BFeSi in C2/m, double counting: fixed, kelvin: 600, wavelength: 633 | r²SCAN+DMFT at 600 K with a fixed double counting, paramagnetic, from the conductivity under 0.5 eV | plasma energy from the DMFT conductivity integrated up to 0.5 eV 2.92 eV
CaN2Nb in R-3m, double counting: following, bands: r2scan, kelvin: 600, wavelength: 633 | r²SCAN+DMFT at 600 K with a U on the anions, paramagnetic, from the conductivity under 0.5 eV | plasma energy from the DMFT conductivity integrated up to 0.5 eV 4.36 eV
N5Sc4Ti in I4/m, double counting: following, bands: r2scan, kelvin: 600, wavelength: 633 | r²SCAN+DMFT at 600 K with no U on the anions, paramagnetic, from the conductivity under 0.5 eV | plasma energy from the DMFT conductivity integrated up to 0.5 eV 4.17 eV
B2Co13Y3 in P6/mmm | r²SCAN+DMFT at 600 K with a fixed double counting, paramagnetic, from the conductivity under 0.5 eV | plasma energy from the DMFT conductivity integrated up to 0.5 eV 4.60 eV
MgN2Ta in R-3m | r²SCAN+DMFT at 600 K with no U on the anions, paramagnetic, from the conductivity under 0.5 eV | plasma energy from the DMFT conductivity integrated up to 0.5 eV 5.24 eV
MnFe5 in Amm2 | r²SCAN+DMFT at 600 K with a fixed double counting, paramagnetic, from the conductivity under 0.5 eV | plasma energy from the DMFT conductivity integrated up to 0.5 eV 5.17 eV
Fe3MnNb2 in P6_3/mmc | r²SCAN+DMFT at 600 K with a fixed double counting, paramagnetic, from the conductivity under 0.5 eV | plasma energy from the DMFT conductivity integrated up to 0.5 eV 4.87 eV
C2N3Ti8 in C2/m | r²SCAN+DMFT at 600 K with no U on the anions, paramagnetic, from the conductivity under 0.5 eV | plasma energy from the DMFT conductivity integrated up to 0.5 eV 3.68 eV